First-principles data

LaNiGe (space group I41md, no. 109)
functional: r²SCAN
theoretical E_g: 0.00 eV